According to r2SCAN+rVV10, BSeF [R3m] (at 600 K) has a lattice thermal conductivity κ_L in the a direction of 9.3 W/(m K) and a lattice thermal conductivity along the b axis of 9.3 W/(m K).
At the DFT (r2SCAN) level, AgP2O6 [Cmcm] (at T = 300 K) shows a percentage ratio of third-order to harmonic forces under classical thermal sampling of 14, a four-phonon percentage of the total scattering rate of heat-carrying phonons of 26 and a tunnelling contribution as a percentage of thermal conductivity of 9.
According to r2SCAN+SOC, Hf2Co3Ru [R-3m] has a magnetocrystalline anisotropy energy per unit volume of 0.52 MJ/m³, a magnetic anisotropy ΔE of 0.094 meV per magnetic atom, an anisotropy field of 2.3 T, a dimensionless magnetic hardness (κ) of 1.44 and an upper limit of the energy product of 63 kJ/m³.
According to r2SCAN+rVV10, Tl3LaCe2Se6 [C2/m] has a computed electronic band gap E_g with SOC included of 0.94 eV.
According to DFT (r2SCAN), MnFe2Ir [P4/mmm] has a V_zz at the Ir nucleus of -14.1 ×10²¹ V/m², an Ir quadrupolar asymmetry parameter η_Q of 0.00, a magnitude of C_Q(Ir) of 279 MHz and a highest nuclear quadrupole resonance frequency of iridium of 139 MHz.
According to DFT (r2SCAN), the 197Au Mössbauer parameters of Pd4AuIn [C2/m] has an electric quadrupole splitting at the gold nucleus of 1.07 mm/s, a V_zz at the Au nucleus of 9.92 ×10²¹ V/m² and an Au quadrupolar asymmetry parameter η_Q of 0.29.
At the r2SCAN+rVV10 shifted to the HSE06 gap level, AgCu2Cl6 [P-1] shows a direct absorption coefficient at 589 nm of 46 per μm.
At the r2SCAN+rVV10 with HSE06 band edges level, PtSe2 on BiClTe shows a conduction-band offset (PtSe2 minus BiClTe) of 0.478 eV.
At the r2SCAN+rVV10 level, MgHg2Te3 [Cmc2_1] shows a root-mean-square displacement of Mg along one axis at 298 K of 0.155 angstrom, a root-mean-square displacement of Hg along one axis at 298 K of 0.203 angstrom and a root-mean-square displacement of Te along one axis at 298 K of 0.149 angstrom.
At the DFT (r2SCAN) level, Mg6Rh5Au [Cmmm] shows a V_zz at the Au nucleus of -2.82 ×10²¹ V/m², an Au quadrupolar asymmetry parameter η_Q of 0.69, a magnitude of C_Q(Au) of 37.3 MHz and a highest nuclear quadrupole resonance frequency of gold of 20.1 MHz.
According to r2SCAN+SOC, L21 Fe2CrAl has a magnetocrystalline anisotropy energy per unit volume of 0.39 MJ/m³ and a magnetic anisotropy ΔE of 0.039 meV per magnetic atom.
At the r2SCAN+SOC level, V4FeGe3 [I4/mcm] shows a magnetocrystalline anisotropy energy per unit volume of 0.10 MJ/m³, a magnetic anisotropy ΔE of 0.014 meV per magnetic atom, an anisotropy field of 0.85 T, a dimensionless magnetic hardness (κ) of 1.19 and an upper limit of the energy product of 18 kJ/m³.